Crystal	Theory	Remark	Result
GaAs0.125P0.5625Sb0.3125/Ge on Ge(110)	HSE06+SOC	-	hole barrier from the first layer into the second -0.390 eV; theoretical first layer's gap 1.432 eV; theoretical second layer's gap 0.716 eV
Al0.375Ga0.625As0.4375P0.5625–Al0.75Ga0.25As0.375P0.625 heterointerface grown on GaAs(001)	HSE06+SOC	-	electron barrier from the first layer into the second -0.196 eV; hole barrier from the first layer into the second 0.234 eV; theoretical first layer's gap 1.834 eV; theoretical second layer's gap 1.872 eV
interface between crystalline Mo3TaN4 and a-ZrO2, with 4.5 O/nm² at the interface	r2SCAN	a learned potential made the glass; this method failed its lab check	effective work function 4.792 eV
Mg(0001)/C49-type TiSi2(111) interface	r2SCAN+rVV10	-	spacing 1.85 Å
Ca5Si3 deposited on Si(110)	r2SCAN with HSE06 band edges	-	electron barrier 0.60 eV; hole barrier 0.52 eV
monoclinic NbSe3(001) on top of cubic CsHgF3(100)	r2SCAN+rVV10	this method failed a lab check: work of separation	work of separation 0.92 J/m²
interface between crystalline Ti3WN4 and a-Al2O3, with 4.5 O/nm² at the interface	r2SCAN	a learned potential made the glass; this method failed its lab check	effective work function 5.318 eV
Pd2B deposited on N-terminated diamond(001)	r2SCAN with HSE06 band edges	this method failed its lab check	electron barrier 3.39 eV; hole barrier 1.90 eV